the reaction CH3CH* + O* → CH3C* + OH* on Ru(0001)
functional: r2SCAN+rVV10//rev-vdW-DF2
remark: not checked against measurements
energy change of the surface reaction, each species adsorbed on its own: 0.02 eV

MoF₂(ads) → MoF(ads) + F(ads) on the Mo(321) surface
functional: RPBE//rev-vdW-DF2
remark: this method puts whole depositions too far uphill
energy change of the surface reaction, each species adsorbed on its own: -0.87 eV